| Crystal | Symmetry | Method | Remark | Formation enthalpy [eV/atom] |
|---|---|---|---|---|
| CaRuCdH6 | Cm | r²SCAN | - | -0.4 |
| HgMg3STe3 | Amm2 | r²SCAN | - | -0.9 |
| Ca2Cd2SiGe | Imma | r²SCAN+D3(BJ)-ATM | - | -0.5 |
| CsCa4As3 | P4/mmm | PBEsol | - | -0.9 |
| GeHfO4 | P21/c | rev-vdW-DF2 | doubtful: it includes the strain energy of another functional's geometry | -2.7 |
| Ta3W3Li4 | Amm2 | BEEF-vdW | - | 0.5 |
| Ga4AlP2Bi3 | Cm | TPSS | doubtful: it includes the strain energy of another functional's geometry | -0.1 |
| W4Rh | I4/m | LDA | doubtful: it includes the strain energy of another functional's geometry | 0.2 |
| V3Ni2 | I4/mmm | PET-OMat-S (machine-learned potential) | - | -0.2 |
| BaCaAgAu2 | I-4m2 | HSE06 | doubtful: it includes the strain energy of another functional's geometry | -0.6 |
| SiSbSe3 | R-3 | optB88-vdW | - | -0.4 |
| TaIrCu4 | F-43m | PBEsol | - | -0.1 |